Compound & Case & Method & Remark & Result \\
\hline
Ni(EtCp) adsorbed on Ni/Si-terminated NiSi(111) precovered with 1.3 (EtCp) per nm² & slab cell with a surface area of 1.54 nm² & r2SCAN+rVV10//rev-vdW-DF2 & the same calculation in rev-vdW-DF2 missed its lab check on clean surfaces & E$_f$ [reference phases: Ni(s), CH$_4$(g), H$_2$(g)] 6.01 eV \\
interstitial fluorine in amorphous InGaZnO$_4$ & site where it relaxes to a fluoride ion in charge state -1, d(F–In) = 2.10, 2.32 Å, d(F–Zn) = 2.24 Å, E$_F$ = E$_{CBM}$, μ_F = ½E(F$_2$) & HSE06 (relaxed in HSE06) & a learned potential made the glass; not checked against measurements; one site in one model; includes a lasting rearrangement of the glass & charged-state formation energy (q = -1) -3.43 eV \\